Simulation summary

With r2SCAN+rVV10, we obtain for cubic Cs (110)/orthorhombic Sc<sub>2</sub>Se<sub>3</sub> (111) (remark: this method failed a lab check: work of separation) an ideal work of separation (W<sub>sep</sub>) of 0.89 J/m².
Calculations on cubic BP (110)/tetragonal NiF<sub>2</sub> (100) with r2SCAN+rVV10 yield an ideal work of separation (W<sub>sep</sub>) of 2.47 J/m², a minimum distance across the interface d<sub>min</sub> of 1.52 Å and a potential step due to the interface dipole of -0.13 eV.
Calculations on orthorhombic FeAs<sub>2</sub> (010)/monoclinic La<sub>2</sub>Si<sub>2</sub>O<sub>7</sub> (001) with r2SCAN+rVV10 yield an ideal work of separation (W<sub>sep</sub>) of 0.64 J/m², a minimum distance across the interface d<sub>min</sub> of 1.96 Å and a potential step due to the interface dipole of 1.73 eV.
With r2SCAN+rVV10, we obtain for W (110)/TiB (101) a separation work of 4.48 J/m², a work of adhesion W<sub>ad</sub> (at most 2γ_metal) of 4.48 J/m², an angle of contact of 82 ° and a vertical distance across the interface of 1.82 Å.